Simulation summary

[r2SCAN molecular dynamics] hydroxylated wurtzite ZnO(0001), with 5.6 bridging OH per nm², recoil ejection of OH from the surface, single 4.499 eV recoil event, entire OH fragment knocked perpendicularly away from the surface, initially held by 3 O–Zn bonds with its O atom 0.96 Å lower than the highest atom, lateral cell area 1.08 nm², 0 K: instantaneous restoring force experienced by the OH moiety at time 7.74 fs = 2.06 eV/Å, instantaneous restoring force experienced by the OH moiety at time 16.45 fs = 1.99 eV/Å, instantaneous restoring force experienced by the OH moiety at time 25.45 fs = 1.39 eV/Å, instantaneous restoring force experienced by the OH moiety at time 37.45 fs = 0.96 eV/Å, instantaneous restoring force experienced by the OH moiety at time 50.95 fs = 0.45 eV/Å
[r2SCAN molecular dynamics] GaAs(110) fully terminated with OH on the top Ga atoms and H on the top As atoms, one per atom, recoil ejection of OH from the surface, COM kick to OH along the outward normal, E_recoil = 4.743 eV, 1 O-Ga bond to slab, group's O at depth 0.49 Å from topmost atom, A_cell = 1.35 nm², T = 0 K, one run: instantaneous restoring force experienced by the OH moiety at time 7.62 fs = 2.86 eV/Å, instantaneous restoring force experienced by the OH moiety at time 16.37 fs = 2.42 eV/Å, instantaneous restoring force experienced by the OH moiety at time 26.87 fs = 1.79 eV/Å, instantaneous restoring force experienced by the OH moiety at time 41.87 fs = 0.74 eV/Å, instantaneous restoring force experienced by the OH moiety at time 59.87 fs = 0.46 eV/Å, instantaneous restoring force experienced by the OH moiety at time 80.87 fs = 0.22 eV/Å